{"formula": "rhombohedral In2SeS", "sg": "R3m, #160", "xc": "PET-MAD-S 1.6+D3(BJ) (machine-learned potential)", "bulk modulus [GPa]": 31}